Computed values

| crystal | symmetry | system | method | remark | isotropic component of the aluminum-27 hyperfine interaction [MHz] | ²⁷Al anisotropic hyperfine constant b (A∥ = a + 2b) [MHz] |
|---|---|---|---|---|---|---|
| 2H-AlN | - | H-Hf pair (H_i–Hf_Al), charge +1, spin 1/2, about Cs symmetry, nucleus: Al with 4 N at 1.88 to 1.90 Å, 3.91 Å from the atom with the most spin, mean of 2 alike | r2SCAN on HSE06 geometries | this charge is never the stable one; the isotropic part lacks core polarization | 27.7 | 3.30 |
| alpha-Al2O3 | #167 | Ca-C pair (Ca_Al–C_O), charge -1, spin 1, about C1 symmetry, nucleus: Al with 5 O at 1.86 to 2.01 Å and 1 C at 1.94 Å, 1.94 Å from the atom with the most spin | PBEsol on HSE06 geometries | the isotropic part lacks core polarization | 25.8 | 4.87 |